We ran transition-state theory on HSE06-D3(BJ)//r²SCAN+rVV10 on the reaction O-AlMe2* + H2O + H2O → O-AlMe(OH)* + CH4 + H2O (co-reactant's ligand exchange; following O-H* + AlMe3 → O-AlMe2* + CH4; the grafted Al is bonded to one O and one OH of the surface) on SiO2(101) surface (α-cristobalite) bearing 4.9 OH/nm² as single silanols (surface supercell of 1.63 nm²) (remark: r2SCAN+rVV10 missed its lab check on barriers; other bonds change too) and found that its common logarithm of the rate constant in s⁻¹ for the adsorbed reactant to cross the barrier at 100 °C is 5.4, its common logarithm of the rate constant in s⁻¹ for the adsorbed reactant to cross the barrier at 200 °C is 7.0, its common logarithm of the rate constant in s⁻¹ for the adsorbed reactant to cross the barrier at 300 °C is 8.0 and its common logarithm of the rate constant in s⁻¹ for the adsorbed reactant to cross the barrier at 400 °C is 8.7.